With HSE06, we obtain for ullmannite nickel antimony sulfide (cell and coordinates from the r²SCAN meta-GGA) a product of bulk resistivity and electron mean free path, ρ₀λ, for constant mean free path of 32.6 ×10⁻¹⁶ Ω m².
Calculations on a free-standing (10-10) film of 3 cation layers cut from wurtzite (P63mc) AlN (bare) with r2SCAN+rVV10 (remark: not checked against measurements; it may have no barrier to the lower form; only metastable) yield a specific surface energy (mean of both faces) of 2.61 J/m², a formation energy E_f with respect to bulk wurtzite (P63mc) of 837.9 meV per cation, an E_rel with respect to the lowest minimum located for this film of 19 meV per cation and a vacuum-level difference ΔE_vac between the two sides (absolute value) of 0.01 eV.
Calculations on SiCl4 + Si2H6 → SiH3SiCl3 + SiH3Cl (silylation, gas phase) with CCSD(T)//ωB97X-D3(BJ) (remark: not checked against measurements) yield an activation enthalpy at 298 K relative to the separated reactants on the singlet surface of 279.3 kJ mol⁻¹.
With RPBE on rescaled r2SCAN geometries, we obtain for a free-standing [100] nanowire (d = 0.83 nm) of Rh (rhodium metal) in Fm-3m (longitudinal transport at 300 K, 15 atoms per period) (remark: not checked against measurements; functionals differ widely on its moments) a ballistic Landauer conductance of 8.56 G₀, a conductance per unit cross-section in the ballistic limit of 1.19 ×10¹⁵ S/m², a ratio of ballistic conductance per cross-sectional area to that of the bulk of 0.512, an electrical conductivity normalized to the bulk value for the same constant relaxation time of 0.232 and a majority-spin ballistic conductance fraction G_maj/(G_maj + G_min) of 55 %.
With ωB97M-V/SMD//B3LYP-D4, we obtain for the third transition state in the aqueous cleavage of the Si-N bond of Si(OSiH3)(NH2)2-NHSiH3 (a cluster model of silicon oxynitride) by H3PO4 (3 further explicit waters, etchant at 1 mol/L, associative path; at this point: Si-O forms) a Wiberg index of the scissile Si–N bond to the leaving group of 0.72, a central Si atomic charge (IAO) of 1.76 e, a leaving N atom charge (IAO) of -1.20 e and a bond order (Wiberg) of the nascent Si–O bond of 0.22.
Calculations on Si-N hydrolysis in SiF3-NHSiH3 (SiN cluster model, aqueous, F⁻-assisted) (3 added explicit waters, c(etchant) = 1 mol/L, along the associative path) with LC-ωPBE-D3(BJ)/SMD//B3LYP-D4 (remark: this method missed its lab check) yield a Gibbs free energy of the third intermediate (adduct) relative to the separated reactants at 25 °C of -53.9 kJ mol⁻¹, a ΔG(isolated reactants → Si–F cleavage TS4) at 25 °C of 17.5 kJ mol⁻¹, a Gibbs free energy of the fourth intermediate (adduct) relative to the separated reactants at 25 °C of -19.7 kJ mol⁻¹, a Gibbs energy of the fifth transition state relative to the separated reactants (Si-O forms, 25 °C) of 2.1 kJ/mol, a G_rel of the 5th intermediate (adduct, T = 25 °C, referenced to separated reactants) of -27.3 kJ mol⁻¹ and a Gibbs energy of the sixth transition state relative to the separated reactants (Si-N breaks and H transfer, 25 °C) of -9.6 kJ/mol.
With HSE06 on r2SCAN geometries, we obtain for an O atom (bonded to 1 In, 1 Ga and 2 Zn; 2.82 Å from the defect) at an O vacancy holding one H (charge +1; as H on metal; the missing O was bonded to 2 In, 1 Ga and 1 Zn; nearest metals Ga at 1.7 Å, In at 2.4 Å, Zn at 2.6 Å, In at 2.8 Å and Zn at 3.2 Å) in non-crystalline InGaZnO4 (remark: such values missed their lab check; a learned potential made the glass; the sign means little, as η is near 1) a ¹⁷O NMR quadrupolar coupling parameter C_Q of 2.98 MHz.
With PBEsol, we obtain for Sn/Ir(111) surface alloy with 0.25 ML Sn in the top layer (remark: the added element's arrangement is assumed) a work function Φ of 4.82 eV.
With rev-vdW-DF2, we obtain for Ru incorporated at one Si lattice site in the surface plane of NiSi(111) with mixed Ni–Si termination (Ru relaxes to an off-site position, axes chosen so that b < a < c) (remark: this method missed its lab check on pure metals; a whole plane shifted sideways, so it may depend on the slab's size; metastable, as a structure with a displaced host atom lies lower) a Ru_Si defect formation energy with chemical potentials from solid Ru and solid Si of 1.90 eV and a segregation energy ΔE_seg referenced to a like site 4.9 Å beneath the surface (negative values favour this site) of -0.58 eV.
With transition-state theory on optB88-vdW//r2SCAN+rVV10, we obtain for H2 adsorbed on a full inhibitor layer of acetic acid (bound by AcOH + OH* → C2H3O2* + H2O; 0.7 per nm²) on methylated amorphous SiO2 with 2.8 Si-CH3/nm² and 1.4 OH/nm² (model of SiOCH) (1.45 nm² periodic slab, gas held at 10 Pa) (remark: r2SCAN+rVV10 missed its lab check on layers' densities and losses; one patch of a glass that a learned potential made; the slab may have a lower form) a log10 of the equilibrium fractional coverage by the intact molecule at 250 °C, ignoring reactions of -7.1.
With PBEsol on r2SCAN geometries, we obtain for an extra Na atom in amorphous SiOCN with 11% H (Fermi level at mid-gap) (remark: not checked against measurements; the glass is a bond-switching model) a preferred charge state of 1 e.
With rev-vdW-DF2, we obtain for the reaction H2O* + O* → 2 OH* on Ni-terminated δ-Ni2Si(100) (axes b < a < c) an O-H bond length in the transition state (breaking bond) of 1.13 angstrom, a H-O bond length in the transition state (forming bond) of 1.35 angstrom, a magnitude of the imaginary vibrational wavenumber at the saddle point, slab kept rigid of 372 cm-1, a transition-state net Bader charge of the adsorbate of -1.38 e and a zero-point vibrational energy correction to the forward reaction barrier of -0.10 eV.
With scalar-relativistic r2SCAN, we obtain for an isolated pair of neutral Cd and Te atoms (lowest electronic state found, spin-unrestricted) an excess of α over β electrons at an interatomic distance of 1.5 Å of 0.00, an excess of α over β electrons at an interatomic distance of 1.6 Å of 0.00, an excess of α over β electrons at an interatomic distance of 1.8 Å of 0.00, an excess of α over β electrons at an interatomic distance of 2 Å of 0.00, an excess of α over β electrons at an interatomic distance of 2.2 Å of 0.00 and an excess of α over β electrons at an interatomic distance of 2.4 Å of 0.00.
Calculations on the reaction Al(N(CH3)2)* → Al* + N(CH3)2* on Al/Ni-terminated NiAl(110) precovered with 6.4 O per nm² (slab cell with a surface area of 0.94 nm²) with RPBE//rev-vdW-DF2 (remark: this method puts whole depositions too far uphill; the search may have missed a lower arrangement of the layer) yield a reaction energy with each species adsorbed separately of 1.25 eV.
Calculations on the reaction SiH3SiH* → SiH3* + SiH* on Si/Ti-terminated C54-TiSi2(131) (axes a < b < c) with harmonic transition-state theory on rev-vdW-DF2 (remark: this method missed its lab check on barriers) yield a base-10 logarithm of the per-site reverse rate constant in s⁻¹ at 300 °C and unit coverages of 6.8.
With rev-vdW-DF2 on r2SCAN+rVV10 geometries, we obtain for one H2O molecule in organosilicate glass (SiCOH) with CH2 as a quarter of its bridges (modelled as Si32C16O48H32) (at one cell's bottleneck, in a ring of 8 Si, 2 C and 6 O atoms, centred 1.51 Å from the nearest atom of the undisturbed glass, closest contact H to O 1.78 Å) (remark: not checked against measurements; the glass is a bond-switching model) a bottleneck energy of the easiest permeation path through the glass, relative to the permeant in vacuum of 0.18 eV and an activation energy for diffusion, from the most stable site to the top of the easiest path through the glass of 0.61 eV.
Calculations on a surface Cl atom (bonded to Hf of the adsorbate; 3.2 Å above the adsorbate-free surface's top heavy atom) beside reacted HfI4 (split into ClHfI3 (with Cl from the slab, with no bond to the surface) and I (on Si)) on Si(100)-(2×1):Cl with Cl–Si–Si–Cl dimers (coverage = 0.85/nm2) with r2SCAN+rVV10 (remark: other products may be lower) yield a r(Cl_surf–Hf_ads) of 2.30 angstrom.
With r2SCAN+rVV10 on rev-vdW-DF2 geometries, we obtain for an ordered monolayer of the alcohol C12H26O (R-OH → RO* + ½ H2, R = dodecyl) on adsorbate-free Cu(111) surface (remark: not checked against measurements; a small difference, which magnifies errors) a differential reaction energy per molecule from 3.64 to 4.55 molecules/nm² (negative = favorable) of -1.2 eV and a differential reaction energy per molecule from 4.55 to 5.21 molecules/nm² (negative = favorable) of -0.7 eV.
Calculations on the O_{i}-O_{i} associate in ordered Hf0.5Zr0.5O2 in Pc (polar orthorhombic phase, Hf and Zr in alternate (001) planes, charge -1, spin 1/2, about C1 symmetry, nucleus: O with 1 O at 2.01 Å, 2 Hf at 2.06 to 2.46 Å and 1 Zr at 2.10 Å, part of the defect and with the most spin) with r2SCAN on HSE06 geometries (remark: this charge is never the stable one) yield a ¹⁷O quadrupolar coupling constant CQ of -7.66 MHz and a N↑ − N↓ in the atom's Voronoi cell of 0.520 electrons.
Calculations on Ti-site-substituted SrTiO3 in the perovskite structure (2 Zr per 8 f.u.) (one quasi-random cell, stress-free, space group Cmc21, pseudocubic axes a ≤ b ≤ c) with LDA (remark: not checked against measurements; its symmetry isn't settled; omits the quantum motion that keeps real SrTiO3 non-polar; includes local shifts around the defects) yield a mean polar displacement Δ_Ti along a of 0.000 angstrom, an average polar displacement of Ti along b of 0.000 angstrom and an avg. Ti polar shift ∥ c of 0.103 angstrom.
Calculations on gaseous GaH2(CO) (name: carbonyldihydridogallium) with ωB97M-V//ωB97X-D3(BJ) (remark: not checked against measurements) yield an adiabatic ionisation energy of 6.67 eV.
Calculations on the fragmentation of Ti(CH3CH(CH2)CH3)F3 into TiF3 and CH3CH(CH2)CH3 (all adsorbed) on the aluminum-terminated (110) facet of Al3Ti with RPBE//rev-vdW-DF2 (remark: the saddle has no imaginary mode on a rigid slab; the program warned about an electronic state) yield an activation barrier relative to the adsorbed reactant of 0.83 eV.
Calculations on Zn on Si's site in β-Si3N4 in P63/m (charge 0, spin 1, about Cs symmetry, nucleus: Si with 4 N at 1.72 to 1.73 Å, 4.1 Å from the atom with the most spin, mean of 2 alike) with HSE06 (remark: the isotropic part lacks core polarization) yield a ²⁹Si isotropic hyperfine coupling constant of 13.6 MHz and an anisotropic ²⁹Si hyperfine constant b (A∥ = a + 2b) of 0.18 MHz.
With HSE06, we obtain for Ca_{In} in bixbyite indium(III) oxide in Ia-3 (charge +1, spin 1, on the In site with 6 O at a mean 2.18 Å, about Ci symmetry, nucleus: In with 6 O at 2.12 to 2.32 Å, 4.81 Å from the atom with the most spin, mean of 2 alike) (remark: a lower, rearranged state exists; the isotropic part lacks core polarization) a ¹¹⁵In hyperfine A-tensor eigenvalue with the smallest absolute value of -28.4 MHz, an indium-115 hyperfine tensor eigenvalue with the second-largest absolute value of -30.4 MHz and a principal ¹¹⁵In hyperfine coupling constant of largest magnitude of -30.6 MHz.